DFT results

Q: What does r2SCANh give for Be9C3N2 in Pnnm?
A: The ΔEf is -0.59 eV per atom.

Task: estimate the r²SCAN result for vaterite-type yttrium borate in #15.
Answer: crystal density 4.50 g/cc, E_compound − E_competing phases -81 meV atom⁻¹ and atomization energy per atom 7.11 eV per atom

Task: estimate the r²SCAN result for Tb3Ir2Ge3 in #63.
Answer: crystal density 11.09 g/cc, E_compound − E_competing phases 3 meV atom⁻¹ and Fermi-level density of states 0.39 per eV per atom

Q: What does r²SCAN give for the (110) ordered ZnSn0.5Si0.5As2 surface in #82?
A: The surface energy per unit area is 0.71 J m⁻².